| Crystal | Symmetry | experiment | Theory | Result |
|---|---|---|---|---|
| orthorhombic Mo7S13 | Pmn21, no. 31 | - | r²SCAN+D4 | shear modulus 31 GPa; Young's modulus 76 GPa |
| monoclinic Ba2Hf3O8 | C2/m, no. 12 | - | r2SCAN | net magnetic moment 0.0 μB per atom |
| hexagonal LiAl3 | P63/mmc, no. 194 | - | r2SCAN | calculated band gap 0.0 eV |
| Tl4Al6SiO13 | I-4c2 | - | r2SCAN | net magnetic moment 0.0 μB per atom |
| rhombohedral Ba4Ag3Si20 | R3c, no. 161 | - | r2SCAN | volume 21 Å³ per atom |
| orthorhombic Sr2BiVO6(130) | Cmc21, no. 36 | - | r2SCAN | surface energy 0.6 J/m² |
| orthorhombic La2RuN3 | Immm, no. 71 | - | r2SCAN | formation energy -1.1 eV per atom |
| cubic Ti4Re2O | Fd-3m, no. 227 | - | r2SCAN | shear modulus 102 GPa; Young's modulus 264 GPa |
| wurtzite BP | P63mc | BP (F-43m): cohesive energy = 5.04 eV per atom (heats of formation); BP (cubic, F-43m): density = 2.97 g/cm³ | r2SCAN | density 2.97 g/cm³; energy above competing phases 14 meV/atom; cohesive energy 5.26 eV/atom |
| LaRhSe3 | Pnma | - | r2SCAN | energy of the cheapest swap of two unlike atoms 3.43 eV |
| monoclinic Ti2VO5 | C2/c, no. 15 | - | r²SCAN+U | largest atomic moment 2.02 μB; magnetisation 0.00 T; lead of parallel spins over the best other order -4 meV per magnetic atom |
| tetragonal Zr10Ru3N6(110) | I4/mmm, no. 139 | - | r2SCAN | work function 3.2 eV |